Task: estimate the r²SCAN result for SrGa2Si2O8 (space group C2/c).
Answer: static εr 8.1

Q: What does r²SCAN give for GaYSr2S5 (space group Cmc21)?
A: The static εr is 12.5.

Q: What does r²SCAN give for BiNbO4 (bismuth niobate) (space group I41/a)?
A: The static εr is 46.1.
When BiNbO4 (phase not stated) is measured, the static permittivity is 41.5 (ceramic, at 4.8 GHz).

Task: estimate the r²SCAN result for ThTl3F7 (space group Cmcm).
Answer: static εr 23.7

Task: estimate the r2SCAN+U and HSE06 result for Ti3V2W(PO4)6 (space group R3).
Answer: static εr 9.2

Q: What does r²SCAN give for V2HfSrO8 (space group C2/m)?
A: The static εr is 13.9.

Q: What does r2SCAN and r2SCAN+rVV10 give for Bi2S3 (bismuth sulfide) (space group C2/m)?
A: The static εr is 59.3.
In the lab, Bi2S3 (Pnma) shows a static permittivity of 100 (single crystal).

Task: estimate the r2SCAN+U and HSE06 result for warwickite-type CoFeO4B.
Answer: static εr 12.5

Q: What does r²SCAN give for Bi3O7As (space group R3m)?
A: The static εr is 25.4.

Task: estimate the r2SCAN and r2SCAN+rVV10 result for Tl2O (space group R-3m).
Answer: static εr 27.4

Q: What does r²SCAN give for CaTeO3 (calcium tellurite) (space group P21)?
A: The static εr is 9.4.
In the lab, CaTeO3 (phase not stated) shows a static permittivity of 17.4 (ceramic, at 10 GHz).

Q: What does r2SCAN and r2SCAN+rVV10 give for H14SiC4N2F6 (space group P-1)?
A: The static εr is 4.0.

Task: estimate the r²SCAN result for FeTiTe (space group F-43m).
Answer: static εr 35.4

Q: What does r2SCAN and r2SCAN+rVV10 give for Bi2BaO4 (space group R-3m)?
A: The static εr is 11.6.

Q: What does r2SCAN and r2SCAN+rVV10 give for Cs2Au2Se3 (space group C2/c)?
A: The static εr is 7.8.

Q: What does r2SCAN and r2SCAN+rVV10 give for Zn3TeSe2 (space group Cc)?
A: The static εr is 9.8.

Task: estimate the r2SCAN and r2SCAN+rVV10 result for C2H6N4O4PRb (space group Fdd2).
Answer: static εr 4.8

Task: estimate the r2SCAN+U and HSE06 result for TaFeCaO5 (space group C2/c).
Answer: static εr 31.9

Task: estimate the r2SCAN+U and HSE06 result for eveite (Mn2AsO5H).
Answer: static εr 7.2

Q: What does r2SCAN+U and HSE06 give for Hf2MnBa3O9 (space group P-3m1)?
A: The static εr is 28.3.

Task: estimate the r2SCAN+U and HSE06 result for BiMnInO6 (space group P-31c).
Answer: static εr 15.2

Q: What does r2SCAN+U and HSE06 give for NiW3P6O24 (space group P1)?
A: The static εr is 10.1.

Q: What does r2SCAN and r2SCAN+rVV10 give for CaSr2P4 (space group Fdd2)?
A: The static εr is 15.8.

Task: estimate the r²SCAN result for Li2C2 (lithium carbide) (space group Immm).
Answer: static εr 6.1